Calculations on LaNiIn4 (Cmcm) with r2SCAN yield a shear modulus of 36 GPa and a Young's modulus of 93 GPa.
With r2SCAN, we obtain for a (001) slab of Hf₂Ta₆C₆N₃ (C2/m, #12) a surface energy of 1.29 J/m2.
With r2SCAN, we obtain for HfTiSiS₂ (P4/nmm, #129) a density of 6.39 g/cm³, an energy above competing phases of 66 meV/atom, a cohesive energy of 5.68 eV/atom and a states at Fermi level of 0.38 per eV per atom.
Calculations on the (10-10) surface of NaMgPt6Ag2B2 (P6/mmm) with r2SCAN yield a surface energy of 1.36 J/m2.
With r2SCAN, we obtain for WMn₄Ni₈Cd₈ (P4/m, #83) a bulk modulus of 52 GPa.
Calculations on CuHg₂GaS₄ (I4̄, #82) with the study of doping limits (r2SCAN, against HSE06's band edges) yield a n-type doping limit below the conduction-band bottom of -0.09 eV and a p-type doping limit above the valence-band top of 0.25 eV.
Calculations on a (101) slab of KPtSn (Pnma, #62) with r2SCAN (remark: on (101), C next to Pt, O to K, Pt and Sn) yield an energy of CO2's fragments side by side in r2SCAN of -0.32 eV.
Calculations on Zn₂Ti₃O₈ (P2₁/c, #14) with r2SCAN yield a calculated band gap of 2.63 eV.